Calculated properties

At the TM level, a neutral As vacancy in Sc4SiAsS2 [P2/m] (32-atom cell, from the pure elements) (remark: doubtful: it includes the strain energy of another functional's geometry) shows a ΔEf of 3.39 eV. At the DFT-PBEsol level, P incorporated on the As sublattice (next to 3 Hf and 3 Mn) in As2HfMn [P-3m1] (site fraction 1/16) shows a N(E) within ~0.4 eV of EF of 0.513 states/eV per atom, a near-EF spin polarization of -10.80 %, a net spin magnetization integrated over the cell of 25.6 μB and a maximum site-projected spin moment of 3.163 μB. According to DFT-HSE06, a sheet of CrAlSe3 [P21/m] (2 layers) has a conduction band minimum below the vacuum level of 4.53 eV. According to rSCAN, HfO4V [Pmc21] (remark: doubtful: it includes the strain energy of another functional's geometry) has an enthalpy of formation of -3.14 eV atom⁻¹. At the HSE03 level, the (110) surface of RbBaHgBi [F-43m] (11.9 Å film) shows a calculated band gap Eg of 0.96 eV. According to PET-OMat-S (machine-learned potential), a neutral P vacancy (site 2 of 4) in InGa5P6 [Pmm2] (24-atom cell, from the pure elements) has a ΔEf of 3.06 eV. According to DFT-r2SCAN, the (10-11) face of BaFe2H6 [P6/mmm] (6.2 Å thick) has a specific surface energy of 0.63 J/m2. At the r2SCAN+D3(BJ)-ATM level, Mg incorporated on the Si sublattice in monoclinic O4SiSr2 (site fraction 1/4) shows a calculated max. energy gap near EF of 3.878 eV and a calculated E_LUMO − E_HOMO of 0.726 eV. At the DFT-HSE06 level, the (101) face of N4Sc4Zr [I4/m] (11.4 Å thick) shows a calculated band gap Eg of 0.00 eV. At the GAM level, the (010) surface of Pb5S2SeTe2 [C2/m] (8.7 Å film) shows a conduction band minimum below the vacuum level of 3.41 eV. At the DFT-PBEsol level, a neutral Bi-site vacancy in Bi2LaLi2Na [C2/m] (periodic cell with 24 atoms) (remark: doubtful: the moment doesn't fit the electron count, so bands are partly filled on this k-mesh) shows a net spin magnetization integrated over the cell of 0.696 μB and a maximum site-projected spin moment of 0.077 μB. According to r2SCAN+SOC, ZrNb2C3 [Immm] has a N(E) within ~0.4 eV of EF of 0.304 states/eV per atom. According to DFT-HSE06, Be substituting for Mg in MgCd2HgS4 [I-42m] (1 in 4) has a calculated max. energy gap near EF of 2.174 eV and a calculated E_LUMO − E_HOMO of 2.174 eV. According to DFT-HSE06, the (001) face of CuSn2Sr [Cmcm] (6.8 Å thick) (remark: doubtful) has a N(E) within ~0.2 eV of EF of 0.470 states/eV per atom. According to MACE-MPA-0 (machine-learned potential), H6LiMnRbTl [P3m1] has a highest zone-center phonon frequency of the computed cell of 1541 cm-1 and a mixing enthalpy with respect to P-3m1 Tl2LiMnH6 and P-3m1 Rb2LiMnH6 of -4.843 meV/atom. According to BEEF-vdW, the (10-10) face of AgSc6Zr2 [P-62m] (14.6 Å thick) (remark: doubtful: it includes the strain energy of another functional's geometry) has a specific surface energy of 1.55 J/m2.